Simulation summary

Task: estimate the G0W0@ωB97X-D3(BJ)//ωB97X-D3(BJ) result for gaseous MoOCl (name: chlorooxomolybdenum) (remark: not checked against measurements).
Answer: binding energy of occupied level 7 (counted from the highest, with levels of like energy grouped) 12.7 eV, binding energy of occupied level 8 (counted from the highest, with levels of like energy grouped) 13.7 eV, binding energy of occupied level 9 (counted from the highest, with levels of like energy grouped) 13.9 eV, binding energy of occupied level 10 (counted from the highest, with levels of like energy grouped) 14.1 eV, binding energy of occupied level 11 (counted from the highest, with levels of like energy grouped) 14.6 eV and binding energy of occupied level 12 (counted from the highest, with levels of like energy grouped) 24.6 eV

Task: estimate the G0W0@ωB97X-D3(BJ)//ωB97X-D3(BJ) result for gaseous Ge(SH) (name: (sulfanyl)germanium) (remark: not checked against measurements).
Answer: binding energy of occupied level 7 (counted from the highest, with levels of like energy grouped) 16.3 eV and binding energy of occupied level 8 (counted from the highest, with levels of like energy grouped) 22.7 eV

Q: What does G0W0@ωB97X-D3(BJ)//ωB97X-D3(BJ) give for gaseous BH3(py) (name: trihydrido(pyridine)boron)?
A: The binding energy of occupied level 7 (counted from the highest, with levels of like energy grouped) is 14.4 eV, the binding energy of occupied level 8 (counted from the highest, with levels of like energy grouped) is 15.0 eV, the binding energy of occupied level 9 (counted from the highest, with levels of like energy grouped) is 15.9 eV, the binding energy of occupied level 10 (counted from the highest, with levels of like energy grouped) is 16.8 eV, the binding energy of occupied level 11 (counted from the highest, with levels of like energy grouped) is 17.1 eV and the binding energy of occupied level 12 (counted from the highest, with levels of like energy grouped) is 17.3 eV.

Q: What does G0W0@ωB97X-D3(BJ)//ωB97X-D3(BJ) give for gaseous WI6 (name: tungsten hexaiodide) (remark: not checked against measurements)?
A: The binding energy of occupied level 7 (counted from the highest, with levels of like energy grouped) is 13.3 eV, the binding energy of occupied level 8 (counted from the highest, with levels of like energy grouped) is 20.9 eV and the binding energy of occupied level 9 (counted from the highest, with levels of like energy grouped) is 21.9 eV.

Task: estimate the G0W0@ωB97X-D3(BJ)//ωB97X-D3(BJ) result for gaseous RuH(PF3)2 (name: hydridobis(trifluorophosphine)ruthenium) (remark: not checked against measurements).
Answer: binding energy of occupied level 7 (counted from the highest, with levels of like energy grouped) 13.2 eV, binding energy of occupied level 8 (counted from the highest, with levels of like energy grouped) 13.5 eV, binding energy of occupied level 9 (counted from the highest, with levels of like energy grouped) 13.6 eV, binding energy of occupied level 10 (counted from the highest, with levels of like energy grouped) 15.6 eV, binding energy of occupied level 11 (counted from the highest, with levels of like energy grouped) 15.9 eV and binding energy of occupied level 12 (counted from the highest, with levels of like energy grouped) 16.1 eV

Task: estimate the G0W0@ωB97X-D3(BJ)//ωB97X-D3(BJ) result for gaseous GeBr2 (name: dibromogermylene).
Answer: binding energy of occupied level 7 (counted from the highest, with levels of like energy grouped) 16.9 eV

Q: What does G0W0@ωB97X-D3(BJ)//ωB97X-D3(BJ) give for gaseous NbCl4 (name: niobium tetrachloride) (remark: not checked against measurements)?
A: The binding energy of occupied level 7 (counted from the highest, with levels of like energy grouped) is 14.0 eV, the binding energy of occupied level 8 (counted from the highest, with levels of like energy grouped) is 14.0 eV, the binding energy of occupied level 9 (counted from the highest, with levels of like energy grouped) is 24.9 eV and the binding energy of occupied level 10 (counted from the highest, with levels of like energy grouped) is 25.3 eV.

Q: What does G0W0@ωB97X-D3(BJ)//ωB97X-D3(BJ) give for gaseous AlF2 (name: aluminium difluoride) (remark: not checked against measurements)?
A: The binding energy of occupied level 7 (counted from the highest, with levels of like energy grouped) is 36.3 eV.

Task: estimate the G0W0@ωB97X-D3(BJ)//ωB97X-D3(BJ) result for gaseous Ge(Me-amd)2 (name: bis(N,N'-dimethylacetamidinato)germanium).
Answer: binding energy of occupied level 7 (counted from the highest, with levels of like energy grouped) 13.3 eV, binding energy of occupied level 8 (counted from the highest, with levels of like energy grouped) 13.4 eV, binding energy of occupied level 9 (counted from the highest, with levels of like energy grouped) 13.9 eV, binding energy of occupied level 10 (counted from the highest, with levels of like energy grouped) 14.1 eV, binding energy of occupied level 11 (counted from the highest, with levels of like energy grouped) 14.5 eV and binding energy of occupied level 12 (counted from the highest, with levels of like energy grouped) 15.4 eV

Q: What does G0W0@ωB97X-D3(BJ)//ωB97X-D3(BJ) give for gaseous Si(NH2)(OMe)3 (name: aminotrimethoxysilane)?
A: The binding energy of occupied level 7 (counted from the highest, with levels of like energy grouped) is 14.6 eV, the binding energy of occupied level 8 (counted from the highest, with levels of like energy grouped) is 15.1 eV, the binding energy of occupied level 9 (counted from the highest, with levels of like energy grouped) is 15.1 eV, the binding energy of occupied level 10 (counted from the highest, with levels of like energy grouped) is 15.5 eV, the binding energy of occupied level 11 (counted from the highest, with levels of like energy grouped) is 15.7 eV and the binding energy of occupied level 12 (counted from the highest, with levels of like energy grouped) is 16.2 eV.

Task: estimate the G0W0@ωB97X-D3(BJ)//ωB97X-D3(BJ) result for gaseous Co(CO)(NO)(thf) (name: carbonyl(nitrosyl)(tetrahydrofuran)cobalt) (remark: not checked against measurements; spin-contaminated).
Answer: binding energy of occupied level 7 (counted from the highest, with levels of like energy grouped) 8.6 eV, binding energy of occupied level 8 (counted from the highest, with levels of like energy grouped) 9.5 eV, binding energy of occupied level 9 (counted from the highest, with levels of like energy grouped) 11.3 eV, binding energy of occupied level 10 (counted from the highest, with levels of like energy grouped) 11.4 eV, binding energy of occupied level 11 (counted from the highest, with levels of like energy grouped) 13.2 eV and binding energy of occupied level 12 (counted from the highest, with levels of like energy grouped) 13.3 eV

Task: estimate the G0W0@ωB97X-D3(BJ)//ωB97X-D3(BJ) result for gaseous Bi(vinyl) (name: vinylbismuth) (remark: not checked against measurements).
Answer: binding energy of occupied level 7 (counted from the highest, with levels of like energy grouped) 15.4 eV, binding energy of occupied level 8 (counted from the highest, with levels of like energy grouped) 16.9 eV, binding energy of occupied level 9 (counted from the highest, with levels of like energy grouped) 18.1 eV, binding energy of occupied level 10 (counted from the highest, with levels of like energy grouped) 19.0 eV, binding energy of occupied level 11 (counted from the highest, with levels of like energy grouped) 19.5 eV and binding energy of occupied level 12 (counted from the highest, with levels of like energy grouped) 24.1 eV